DFT results

| compound | system | method | remark | molecular adsorption energy (negative if bound) [eV] |
|---|---|---|---|---|
| a-HfO₂ (6.7 OH/nm²) | acetylacetone (enol) adsorbed, 1.19 nm² cell | r2SCAN+rVV10 | not checked against measurements; one patch of a glass that a learned potential made | -1.41 |
| amorphous Si₃N₄, surface groups: 4.3 NH₂/nm² + 4.3 NH/nm² | tricarbonyl(trimethylenemethane)ruthenium adsorbed on a full inhibitor layer of benzenethiol (bound by PhSH + NH2* → C6H5S* + NH3; 3.4 per nm²), 1.16 nm² cell | rev-vdW-DF2//r2SCAN+rVV10 | not checked against measurements; one patch of a glass that a learned potential made; the slab has a lower form | -0.42 |
| bare Cu(111) | trichloro(cyclopentadienyl)hafnium adsorbed on a full inhibitor layer of butanethiol (bound by BuSH → C4H9S* + ½ H2; 6.1 per nm²), 1.48 nm² cell | rev-vdW-DF2//r2SCAN+rVV10 | not checked against measurements | -0.35 |
| a-Al₂O₃ (7.2 OH/nm²) | Mo(C6H6)2 adsorbed on a full inhibitor layer of aniline (bound by aniline + OH* → C6H6N* + H2O; 4.5 per nm²), less one molecule per cell,, 1.11 nm² cell | rev-vdW-DF2//r2SCAN+rVV10 | not checked against measurements; a structure isn't fully relaxed; one patch of a glass that a learned potential made; the slab has a lower form | -0.57 |
| (101)-oriented α-cristobalite SiO₂ with surface Si–H species at an areal density of 4.9 nm⁻² | (dimethylamino)trimethylsilane adsorbed, 1.63 nm² cell | ωB97M-V//r2SCAN+rVV10 | not checked against measurements | -0.49 |
| clean Ru(0001) | tetrakis(tert-butoxo)hafnium adsorbed on a full inhibitor layer of butanethiol (bound by BuSH → C4H9S* + ½ H2; 5.7 per nm²), 1.57 nm² cell | rev-vdW-DF2//r2SCAN+rVV10 | not checked against measurements | -0.65 |
| hydroxylated ZrO₂(1̄11) in the monoclinic phase, with 4.5 bridging OH/nm² | acetic acid adsorbed, 1.33 nm² cell | rev-vdW-DF2//r2SCAN+rVV10 | not checked against measurements; includes a rearrangement of the surface | -1.36 |
| clean Mo(110) | Mo(CO)6 adsorbed on a full inhibitor layer of (dimethylamino)trimethylsilane (bound by SiMe3(NMe2) → SiC5H14N* + ½ H2; 2.0 per nm²), less one molecule per cell,, 1.54 nm² cell | rev-vdW-DF2//r2SCAN+rVV10 | not checked against measurements; the adsorbed molecule has taken so much charge that it has all but reacted | -5.24 |